First-principles data

| crystal | symmetry | case | method | isotropic ¹³C hyperfine coupling a [MHz] | axial ¹³C hyperfine coupling b (A∥ = a + 2b) [MHz] | net spin on the atom (in its Voronoi cell) [electrons] |
|---|---|---|---|---|---|---|
| 4H-SiC | P63mc | F on C's site next to a vacancy of Si, 4H polytype, charge -2, spin 1/2, on the hexagonal site of Si and the quasi-cubic site of C, about C1 symmetry, nucleus: C with 3 Si at 1.78 to 1.79 Å, 3.35 Å from the atom with the most spin | PBEsol on HSE06 geometries | 29.5 | 10.1 | 0.116 |